According to PBEsol, randomly distributed Al vacancies in Al1 Ti3 in P6<sub>3</sub>/mmc (Al-site fraction 25%, overall site fraction 6.2/100) (remark: the lattice partly rebuilt itself on relaxing; a cell changed shape, which a film might not allow; not fully relaxed) has a shortest Al–Al distance of 3.27 Å, a minimum Al–Ti nearest-neighbor distance of 2.60 Å and a shortest Ti–Ti distance of 2.38 Å.

At the PBEsol level, antisite disorder in Ni3Al in Pm-3m (long-range order parameter 0.90, where 1 is ordered and 0 random, begun with parallel moments) shows a shortest Al–Al distance of 2.60 Å, a minimum Al–Ni nearest-neighbor distance of 2.37 Å and a shortest Ni–Ni distance of 2.41 Å.